Computed values

| Crystal | Symmetry | System | Method | Remark | Result | measured |
|---|---|---|---|---|---|---|
| wolframite indium orthoniobate | - | Mo replacing Nb, 1 in every 4 substituted | r2SCAN | - | ΔE_sub 3.39 eV | - |
| WReS4 | Pmmn | - | rVV10 | without LO-TO splitting | ω_max(Γ) 376 1/cm | - |
| Al3NiNb2(10-10) surface | P6_3/mmc, hexagonal | 13.3 Å slab | PBEsol | - | D(E) averaged from about 0.2 eV below to about 0.2 eV above EF 0.575 states/eV per atom | - |
| Y2PtIn | P4/mmm | (110) surface, 7.5 Å film | r2SCAN | - | computed VBM–CBM gap 0.00 eV | - |
| MgCa4Sr | - | slab model of the (110) surface, ≈8-Å-thick layer, indices in the ordered crystal's lattice basis | HSE06 | - | computed VBM–CBM gap 0.00 eV | - |
| BiY3O6 | R-3, rhombohedral | Ge replacing Bi (site 2 of 2), 1 in every 4 substituted | PBEsol | - | total spin magnetic moment of the cell 1 Bohr magnetons; largest local spin magnetic moment μ_spin 0.247 Bohr magnetons | - |
| ordered InBiS0.5Se0.5Te2 | Cm, monoclinic | - | LDA | doubtful: it includes the strain energy of another functional's geometry | enthalpy of formation -0.26 eV atom⁻¹ | - |
| Ga2ZnCo3 | P4/mmm, tetragonal | - | SevenNet-0 (machine-learned potential) | - | bulk modulus 178 GPa | - |
| La6As3TeSe2 | P-1 | neutral As vacancy (site 2 of 2), 36-atom cell, from the pure elements | HSE06 | doubtful: it includes the strain energy of another functional's geometry | defect formation enthalpy ΔHf 4.36 eV | - |
| In2ZnZr3 | P4/mmm, tetragonal | neutral vacant Zn site, 24-site supercell, all Δμ = 0 relative to the elemental phases | LDA | doubtful: it includes the strain energy of another functional's geometry | defect formation enthalpy ΔHf 2.37 eV | - |
| SnZr5Ge2 | Fmmm, orthorhombic | Al replacing Sn, 1 in every 4 substituted | HSE06 | - | D(E) averaged from about 0.4 eV below to about 0.4 eV above EF 0.729 states/eV per atom | - |
| Hf4In2ScN7 | C2/m, monoclinic | neutral vacant N site (next to 6 Hf), 28-site supercell, all Δμ = 0 relative to the elemental phases | r2SCAN | - | defect formation enthalpy ΔHf 4.72 eV | - |
| Al2Ag5CuNi2 | Pm, monoclinic | - | r2SCAN | - | cell volume per atom 15.1 Å³ per atom | - |
| Al2In3NP4 | Cm, monoclinic | Fe replacing Al (next to 4 P), 1 in every 6 substituted | PBEsol | doubtful: the moment doesn't fit the electron count, so bands are partly filled on this k-mesh | total spin magnetic moment of the cell 4.559 Bohr magnetons; largest local spin magnetic moment μ_spin 3.087 Bohr magnetons | - |
| Sn3In(100) surface | I4/mmm, tetragonal | 4.7 Å slab | HISS | doubtful: it includes the strain energy of another functional's geometry | surface energy 0.29 J/m^2 | - |
| AlPtMo3Ti3 | R3, rhombohedral | - | r2SCAN+SOC | - | D(E) averaged from about 0.4 eV below to about 0.4 eV above EF 0.870 states/eV per atom | - |
| ScPd5Ge2 | Immm | - | r2SCAN | - | unit cell dimension a 3.645 Å; b-axis length 7.244 Å; cell length c 9.980 Å; calculated density 9.102 g/cm³; average nearest-neighbor distance 2.494 Å; mean nearest-neighbour (NN) distance of scandium for a coordination number of 12 3.119 Å | - |
| CaBi2S4 | R-3m | - | SevenNet-0+D3(BJ) (machine-learned potential) | - | enthalpy of formation -0.99 eV atom⁻¹ | - |
| Nb8Fe2PdSb4 | C2 | Mo substituting for Nb, 1 in 16 | r2SCAN+SOC | - | D(E) averaged from about 0.4 eV below to about 0.4 eV above EF 0.720 states/eV per atom | - |
| ZrO2 (zirconium(IV) oxide) | C2/m, monoclinic | - | optB88-vdW | doubtful: it includes the strain energy of another functional's geometry | enthalpy of formation -3.71 eV atom⁻¹ | ZrO2 (monoclinic, P21/c): formation enthalpy = -3.8 eV/atom (298 K) |
| ZnKP(11-20) surface | P-6m2, hexagonal | 8.1 Å slab | HSE06 | - | E_vac − E_VBM 3.82 eV | - |
| Fe3MnScLuC4 | C2, monoclinic | - | HSE06 | - | computed VBM–CBM gap 0.00 eV | - |
| CoOsF6 | R-3 | - | vdW-DF2 | - | net spin moment 0.42 μB/atom | - |
| PtRh2(100) surface | Pnma, orthorhombic | 10.8 Å slab | HSE06 | - | E_vac − EF 4.67 eV | - |